Within DFT-LDA, tetragonal UPSe [P4/nmm] (+2.4% [001] uniaxial strain) is found to have a density of states within about 0.2 eV of the Fermi level of 2.095 states/eV per atom, a spin polarisation near the Fermi level of 75.56 % and a largest spin moment on one atom of 1.899 μB. Measurements on unstrained UPSe (ZrSiS type, P4/nmm) find an ordered moment of 1.4 μB (for U).
ε-Ti2N (-4.5% [001] uniaxial strain) was studied in GFN1-xTB (tight binding), where its energy relative to the unstrained cell equals 18.50 meV/atom and its uniaxial stress, positive in tension equals -11.21 GPa.
rhombohedral Al7As4Sb3 [R3] (ε = +2.4% along [0001], all other strain components zero) was studied in LAK, where its mean electron mass equals 0.36 m_e.
orthorhombic SrMgSi [Pnma] (ε = +2% along [100], all other strain components zero) was studied in revM11, where its calculated smallest direct gap equals 4.404 eV.